First-principles data

Task: estimate the OFR2 result for cubic BaSrCaRuO6 (F-43m) (remark: not the ground state).
Answer: D(E) averaged from about 0.2 eV below to about 0.2 eV above E_F 0.441 states/eV per atom, spin polarisation of the electronic states near the Fermi level 94.27 % and highest spin moment of any atom 1.273 Bohr magnetons

Task: estimate the DFT (PBEsol) result for cubic MnIn12 (Im-3).
Answer: D(E) averaged from about 0.4 eV below to about 0.4 eV above E_F 0.501 states/eV per atom, spin polarisation of the electronic states near the Fermi level -15.91 % and highest spin moment of any atom 3.508 Bohr magnetons

Task: estimate the PET-OMat-S (machine-learned potential) result for tetragonal CaVMnP2 (I-4m2).
Answer: formation energy from the elements -0.81 eV per atom

Task: estimate the r2SCAN meta-GGA result for orthorhombic Fe2CoCuB4 (Imm2).
Answer: net magnetic moment μ 0.28 μ_B/atom